Computed values

According to rev-vdW-DF2//r²SCAN+rVV10, SiH(NMe2)3 adsorbed on bare monoclinic HfO2(001) (associative (non-dissociative) adsorption at 0.95 nm⁻²) (remark: not checked against measurements; the surface is metastable, as it has a lower form; at best metastable, as a reacted form is lower in r2SCAN+rVV10; a bond of the surface opens) has a ΔE_ads (negative means binding) of -2.04 eV.
According to r2SCAN, K on Cd's site in zinc-blende CdS (F-43m) has a QTAIM charge of the K atom with the defect in the +1 charge state of 0.79 e and a QTAIM charge of the K atom with the defect in the -1 charge state of 0.78 e.